DFT results

compound & case & method & remark & result \\
\hline
gaseous WF6(NHMe2) & name: (dimethylamine)hexafluorotungsten & ωB97X-D3(BJ) & - & Hirshfeld charge on the W atom 0.91 e; least positive Hirshfeld charge on one F atom -0.20 e; most positive Hirshfeld charge on one F atom -0.19 e; Hirshfeld charge on the dimethylamine ligand 0.28 e \\
aqueous-phase Si–N bond cleavage by H2O, aided by H3PO4, in the SiO_xN_y model cluster Si(NHSiH3)(OSiH3)(OH)-NHSiH3 & 3 further explicit waters, etchant at 1 mol/L, associative path & PBE0-D3(BJ)/SMD//B3LYP-D4 & this method missed its lab check; in ωB97M-V/SMD it lies below a neighboring minimum, so is no barrier from that side & Gibbs energy of the second transition state relative to the separated reactants (H transfer, 25 °C) 30.9 kJ/mol \\
clean (0001) surface of β-Si3N4 & O atom (in OH; bonded to H, and to Si of the surface; donating an H bond to N) of reacted acetic acid (split into C2H3O (on N and Si) and OH (on Si)), coverage 0.67 per nm² & r²SCAN ΔSCF on r²SCAN+rVV10 geometries & its lab check passed, but had no case like this; the surface is metastable, as it has a lower form; other products may be lower & core-level O 1s binding energy (from the vacuum level of the adsorbate-free surface, calibrated to one measured line) 537.35 eV \\
the gas-phase reaction Zn(iPr)2 → ZnH(iPr) + propene & - & ωB97M(2)//PBE0-D3(BJ) & not checked against measurements & reaction enthalpy at 298 K 85.4 kJ/mol \\